Within r2SCAN+rVV10, wurtzite GaN with Mg on 8.33% of the cation sites and Hf on 8.33% of the cation sites (stress-free, one quasi-random Ga40Mg4Hf4N48 cell, single domain) (remark: not checked against measurements) is found to have a C11 of 324 GPa, a C12 of 136 GPa, a C13 of 107 GPa, a C33 of 323 GPa and a C44 of 86 GPa.
Within PBEsol, polar orthorhombic (Pca21) Hf0.5Zr0.5O2 with Ti on 6.25% of the cation sites (stress-free, one quasi-random Hf15Zr15Ti2O64 cell, single domain, axis 1 the long one and 3 along the polarization as counted from fluorite) (remark: not checked against measurements) is found to have a C11 of 340 GPa, a C22 of 376 GPa, a C33 of 367 GPa, a C23 of 119 GPa, a C13 of 95 GPa and a C12 of 129 GPa.
Ga-substituted wurtzite Al0.67Sc0.33N (8.33% cation-site substitution) ((0001) film at -2% biaxial strain, one quasi-random Al28Sc16Ga4N48 cell, single domain) was studied in LDA (remark: not checked against measurements), where its C11 equals 321 GPa, its C12 equals 169 GPa, its C13 equals 144 GPa, its C33 equals 250 GPa and its C44 equals 82 GPa.
Within PBEsol, Gd-substituted wurtzite Al0.83Sc0.17N (8.33% cation-site substitution) (stress-free, one quasi-random Al36Sc8Gd4N48 cell, single domain) (remark: not checked against measurements) is found to have a C11 of 289 GPa, a C12 of 144 GPa, a C13 of 123 GPa, a C33 of 230 GPa and a C44 of 89 GPa.
w-Al0.67Sc0.33N with 12.5% O on the anion sublattice and 4.17% compensating vacancies on the cation sublattice (stress-free, one quasi-random Al30Sc16N42O6 cell, single domain) was studied in r2SCAN+rVV10 (remark: not checked against measurements), where its C11 equals 279 GPa, its C12 equals 140 GPa, its C13 equals 117 GPa, its C33 equals 187 GPa and its C44 equals 95 GPa.
Within r2SCAN+rVV10, HfO2 (polar orthorhombic Pca2₁) doped with Al on 6.25% of the cation sublattice and charge-balanced by vacancies on 1.56% of O sites ((111) film at -1% biaxial strain, one quasi-random Hf30Al2O63 cell, single domain, axis 1 the long one and 3 along the polarization as counted from fluorite) (remark: not checked against measurements) is found to have a C11 of 370 GPa, a C22 of 416 GPa, a C33 of 417 GPa, a C23 of 140 GPa, a C13 of 115 GPa and a C12 of 147 GPa.
wurtzite-type AlN substituted with magnesium on 12.5% of the cation sites and compensating nitrogen vacancies on 4.17% of the nitrogen sites (stress-free, one quasi-random Al42Mg6N46 cell, single domain) was studied in HSE06 (remark: not checked against measurements), where its C11 equals 337 GPa, its C12 equals 128 GPa, its C13 equals 104 GPa, its C33 equals 298 GPa and its C44 equals 102 GPa.
Within r2SCAN+rVV10, wurtzite GaN with Zn on 4.17% of the cation sites and Nb on 2.08% of the cation sites (stress-free, one quasi-random Ga45Zn2NbN48 cell, single domain) (remark: not checked against measurements) is found to have a C11 of 352 GPa, a C12 of 136 GPa, a C13 of 101 GPa, a C33 of 384 GPa and a C44 of 92 GPa.
Within PBEsol, wurtzite Al0.75Sc0.25N with Zn on 4.17% of the cation sites and Si on 4.17% of the cation sites (stress-free, one quasi-random Al32Sc12Si2Zn2N48 cell, single domain) (remark: not checked against measurements) is found to have a C11 of 308 GPa, a C12 of 144 GPa, a C13 of 127 GPa, a C33 of 227 GPa and a C44 of 95 GPa.
Ga-substituted wurtzite Al0.67Sc0.33N (50% cation-site substitution) (stress-free, one quasi-random Ga24Sc16Al8N48 cell, single domain) was studied in HSE06 (remark: not checked against measurements), where its C11 equals 298 GPa, its C12 equals 141 GPa, its C13 equals 125 GPa, its C33 equals 236 GPa and its C44 equals 86 GPa.
HfO2 (polar orthorhombic Pca2₁) doped with La on 6.25% of the cation sublattice and charge-balanced by vacancies on 1.56% of O sites ((111) film at +1% biaxial strain, one quasi-random Hf30La2O63 cell, single domain, axis 1 the long one and 3 along the polarization as counted from fluorite) was studied in r2SCAN+rVV10 (remark: not checked against measurements), where its C11 equals 333 GPa, its C22 equals 369 GPa, its C33 equals 371 GPa, its C23 equals 121 GPa, its C13 equals 97 GPa and its C12 equals 124 GPa.
Within r2SCAN, polar orthorhombic (Pca21) HfO2 with Ca on 3.12% of the cation sites and compensating vacancies on 1.56% of the O sites ((001) film at -2% biaxial strain, one quasi-random Hf31CaO63 cell, single domain, axis 1 the long one and 3 along the polarization as counted from fluorite) (remark: not checked against measurements) is found to have a C11 of 447 GPa, a C22 of 409 GPa, a C33 of 430 GPa, a C23 of 151 GPa, a C13 of 140 GPa and a C12 of 195 GPa.
Within r2SCAN, polar orthorhombic (Pca21) ZrO2 with Cr on 12.5% of the cation sites and compensating vacancies on 3.12% of the O sites (stress-free, one quasi-random Zr28Cr4O62 cell, single domain, axis 1 the long one and 3 along the polarization as counted from fluorite) (remark: not checked against measurements) is found to have a C11 of 327 GPa, a C22 of 362 GPa, a C33 of 371 GPa, a C23 of 131 GPa, a C13 of 106 GPa and a C12 of 135 GPa.
Within HSE06, wurtzite AlN with Ca on 18.8% of the cation sites and compensating vacancies on 6.25% of the N sites (stress-free, one quasi-random Al39Ca9N45 cell, single domain) (remark: not checked against measurements) is found to have a C11 of 270 GPa, a C12 of 121 GPa, a C13 of 95 GPa, a C33 of 220 GPa and a C44 of 89 GPa.
wurtzite GaN with Zn on 16.7% of the cation sites and Sn on 16.7% of the cation sites (stress-free, one quasi-random Ga32Zn8Sn8N48 cell, single domain) was studied in PBEsol (remark: not checked against measurements; the gap is narrow, which makes responses unsure), where its C11 equals 298 GPa, its C12 equals 121 GPa, its C13 equals 92 GPa, its C33 equals 325 GPa and its C44 equals 76 GPa.
Within PBEsol, strontium- and germanium-codoped wurtzite AlN, with 4.17% and 4.17% of cation sites occupied, respectively (stress-free, one quasi-random Al44Sr2Ge2N48 cell, single domain) (remark: not checked against measurements) is found to have a C11 of 343 GPa, a C12 of 130 GPa, a C13 of 106 GPa, a C33 of 330 GPa and a C44 of 100 GPa.
B-substituted wurtzite GaN (8.33% cation-site substitution) ((0001) film at 0% biaxial strain, one quasi-random Ga44B4N48 cell, single domain) was studied in r2SCAN (remark: not checked against measurements), where its C11 equals 381 GPa, its C12 equals 136 GPa, its C13 equals 100 GPa, its C33 equals 410 GPa and its C44 equals 105 GPa.
polar orthorhombic (Pca21) Hf0.5Zr0.5O2 with Ga on 6.25% of the cation sites and F on 3.12% of the anion sites (stress-free, one quasi-random Hf15Zr15Ga2O62F2 cell, single domain, axis 1 the long one and 3 along the polarization as counted from fluorite) was studied in r2SCAN+rVV10 (remark: not checked against measurements), where its C11 equals 341 GPa, its C22 equals 384 GPa, its C33 equals 391 GPa, its C23 equals 128 GPa, its C13 equals 100 GPa and its C12 equals 126 GPa.
wurtzite AlN with 4.17% Si on the cation sublattice and 4.17% C on the anion sublattice (stress-free, one quasi-random Al46Si2C2N46 cell, single domain) was studied in HSE06 (remark: not checked against measurements), where its C11 equals 408 GPa, its C12 equals 140 GPa, its C13 equals 109 GPa, its C33 equals 381 GPa and its C44 equals 123 GPa.
calcium- and zirconium-codoped wurtzite Al0.75Sc0.25N, with 2.08% and 2.08% of cation sites occupied, respectively (stress-free, one quasi-random Al34Sc12ZrCaN48 cell, single domain) was studied in r2SCAN+rVV10 (remark: not checked against measurements), where its C11 equals 316 GPa, its C12 equals 146 GPa, its C13 equals 129 GPa, its C33 equals 242 GPa and its C44 equals 100 GPa.
Hf0.5Zr0.5O2 (polar orthorhombic Pca2₁) doped with Ba on 3.12% of the cation sublattice and charge-balanced by vacancies on 1.56% of O sites (stress-free, one quasi-random Zr16Hf15BaO63 cell, single domain, axis 1 the long one and 3 along the polarization as counted from fluorite) was studied in PBEsol (remark: not checked against measurements), where its C11 equals 357 GPa, its C22 equals 351 GPa, its C33 equals 353 GPa, its C23 equals 117 GPa, its C13 equals 109 GPa and its C12 equals 137 GPa.
Within r2SCAN, HfO2:Si (Pca2₁, Si on 6.25% of cation sites) ((001) film at 0% biaxial strain, one quasi-random Hf30Si2O64 cell, single domain, axis 1 the long one and 3 along the polarization as counted from fluorite) (remark: not checked against measurements) is found to have a C11 of 259 GPa, a C22 of 390 GPa, a C33 of 378 GPa, a C23 of 134 GPa, a C13 of 62 GPa and a C12 of 113 GPa.
Within r2SCAN, Lu,Ta-codoped polar orthorhombic Hf0.5Zr0.5O2 (Pca2₁) with 3.12% Lu and 3.12% Ta on the cation sites (stress-free, one quasi-random Hf15Zr15LuTaO64 cell, single domain, axis 1 the long one and 3 along the polarization as counted from fluorite) (remark: not checked against measurements) is found to have a C11 of 361 GPa, a C22 of 399 GPa, a C33 of 390 GPa, a C23 of 129 GPa, a C13 of 104 GPa and a C12 of 138 GPa.
Within PBEsol, polar orthorhombic (Pca21) HfO2 with Sr on 3.12% of the cation sites and compensating vacancies on 1.56% of the O sites ((111) film at -3% biaxial strain, one quasi-random Hf31SrO63 cell, single domain, axis 1 the long one and 3 along the polarization as counted from fluorite) (remark: not checked against measurements) is found to have a C11 of 426 GPa, a C22 of 386 GPa, a C33 of 365 GPa, a C23 of 130 GPa, a C13 of 141 GPa and a C12 of 180 GPa.
B4-type AlN with 8.33% of its cation sites occupied by In, columnar dopant ordering along the c axis (stress-free, Al44In4N48 cell, single domain) was studied in r2SCAN+rVV10 (remark: not checked against measurements), where its C11 equals 387 GPa, its C12 equals 138 GPa, its C13 equals 106 GPa, its C33 equals 376 GPa and its C44 equals 113 GPa.
Within PBEsol, ZrO2:Ce (Pca2₁, Ce on 6.25% of cation sites) ((111) film at +1% biaxial strain, one quasi-random Zr30Ce2O64 cell, single domain, axis 1 the long one and 3 along the polarization as counted from fluorite) (remark: not checked against measurements) is found to have a C11 of 323 GPa, a C22 of 363 GPa, a C33 of 355 GPa, a C23 of 122 GPa, a C13 of 100 GPa and a C12 of 128 GPa.
In-substituted wurtzite GaN (4.17% cation-site substitution) (stress-free, one quasi-random Ga46In2N48 cell, single domain) was studied in r2SCAN+rVV10 (remark: not checked against measurements), where its C11 equals 356 GPa, its C12 equals 135 GPa, its C13 equals 99 GPa, its C33 equals 393 GPa and its C44 equals 94 GPa.
Within r2SCAN, Ga-substituted wurtzite Al0.67Sc0.33N (25% cation-site substitution) (stress-free, one quasi-random Al20Sc16Ga12N48 cell, single domain) (remark: not checked against measurements) is found to have a C11 of 301 GPa, a C12 of 144 GPa, a C13 of 127 GPa, a C33 of 224 GPa and a C44 of 92 GPa.
wurtzite GaN with Zn on 6.25% of the cation sites and W on 2.08% of the cation sites (stress-free, one quasi-random Ga44Zn3WN48 cell, single domain) was studied in PBEsol (remark: not checked against measurements), where its C11 equals 329 GPa, its C12 equals 127 GPa, its C13 equals 93 GPa, its C33 equals 353 GPa and its C44 equals 85 GPa.
strontium- and titanium-codoped wurtzite AlN, with 4.17% and 4.17% of cation sites occupied, respectively (stress-free, one quasi-random Al44Sr2Ti2N48 cell, single domain) was studied in HSE06 (remark: not checked against measurements), where its C11 equals 362 GPa, its C12 equals 139 GPa, its C13 equals 114 GPa, its C33 equals 332 GPa and its C44 equals 109 GPa.
Within r2SCAN+rVV10, wurtzite AlN with Li on 4.17% of the cation sites and Hf on 8.33% of the cation sites (stress-free, one quasi-random Al42Hf4Li2N48 cell, single domain) (remark: not checked against measurements) is found to have a C11 of 356 GPa, a C12 of 136 GPa, a C13 of 115 GPa, a C33 of 312 GPa and a C44 of 109 GPa.
Within PBEsol, zinc- and hafnium-codoped wurtzite GaN, with 12.5% and 12.5% of cation sites occupied, respectively (stress-free, one quasi-random Ga36Zn6Hf6N48 cell, single domain) (remark: not checked against measurements) is found to have a C11 of 297 GPa, a C12 of 131 GPa, a C13 of 110 GPa, a C33 of 277 GPa and a C44 of 76 GPa.